First-principles data

When GaAl5P5As (space group P3m1) (-3.6% biaxial strain in the (0001) plane) is calculated with r2SCAN, the orientationally averaged effective hole mass (harmonic average) is 0.388 mₑ, the energy relative to the unstrained structure is 35.84 meV per atom and the direction-averaged in-plane stress σip (positive for tension) is -7.984 GPa.